## Li1 Lu1 Mg18 S4 Se16 in P3m1, gap: G0W0, wavelength: 490, thickness: 500
r2SCAN with independent particles and G0W0's gap results
α(490 nm): 0.46 per μm
photovoltaic efficiency limit for an absorber thickness of 500 nm: 3.1 %
high-frequency dielectric constant ε_∞ in the independent-particle approximation: 5.13